DFT results

pristine W(110), reaction Ru(EtCp)2 → C14H17Ru* + H* (by C-H scission; Ru(EtCp)2 = bis(ethylcyclopentadienyl)ruthenium) at a full inhibitor layer of trimethoxy(propyl)silane (bound by Si(nPr)(OMe)3 → SiC5H13O2* + CH2O* + ½ H2; 2.0 per nm²), less one molecule per cell,, 1.48 nm² supercell by r2SCAN+rVV10 (remark: the reference layer relaxed to a lower form) -> reacting C-H distance at the transition state 1.47 Å, reacting H-W distance at the transition state 1.82 Å, reacting C-W distance at the transition state 2.27 Å